Crystal	Symmetry	System	Method	Remark	ΔH_f [eV/atom]	experiment
PbCr4O9	P2/c	-	PBE+U	-	-1.84	-
MoW2O9	No. 65	-	PBE	-	-2.03	-
Si4Ge3C	No. 215	-	LAK	doubtful: it includes the strain energy of another functional's geometry	0.28	-
PdRuFe4	Cmme	-	PBE	-	0.11	-
HfOHCl	No. 25	-	LDA	doubtful: it includes the strain energy of another functional's geometry	-1.43	-
Zr2LaNaO6	No. 225	-	LDA	-	-3.41	-
BiAl2Sb	No. 115	-	PET-MAD-S 1.6 (machine-learned potential)	-	-0.13	-
ZrHfO4	No. 65	-	r2SCAN	-	-3.81	-
Ta2Nb2S5Te3	Cm	-	r2SCAN+D3(BJ)-ATM	doubtful: it includes the strain energy of another functional's geometry	-0.93	-
ZrNbN2	No. 187	-	PBEsol	-	-1.62	-
GeC	No. 194	starting from the P63/mmc structure	r2SCAN	doubtful: it includes the strain energy of another functional's geometry	0.83	-
AuLiAsCl	No. 59	-	PBEsol	-	-0.71	-
GeSi7C8	No. 6	-	r2SCAN	-	-0.27	-
TiZrSi2	No. 11	-	PBE	doubtful: it includes the strain energy of another functional's geometry	-0.83	-
GaIn3Se3S	No. 156	-	r2SCAN+rVV10	doubtful: it includes the strain energy of another functional's geometry	-0.66	-
GeSiO4	P312	-	r2SCAN	-	-2.38	-
Au2Ga2SSe3	P3m1	-	MACE-MPA-0 (machine-learned potential)	doubtful: it includes the strain energy of another functional's geometry	-0.13	-
Ni5Pt	No. 12	-	r2SCAN	doubtful: it includes the strain energy of another functional's geometry	-0.05	-
B3P2As	Cmc21	-	PBEsol	-	-0.28	-
Sn3P4	No. 176	-	r2SCAN	-	0.24	-
Nb3TiC2N2	No. 160	-	PET-OMat-S (machine-learned potential)	-	-0.92	-
Co2Ge	No. 62	-	LDA	doubtful	-0.22	-
rocksalt ZnS	-	-	PBEsol	-	-0.54	ZnS (phase not stated): formation enthalpy -205.6 kJ/mol (298 K)
TiLaAgO4	No. 107	-	PBEsol	-	-2.63	-